First-principles data

Within DFT-LDA, TaCu2 [Fmmm] is found to have a theoretical band gap of 0.00 eV.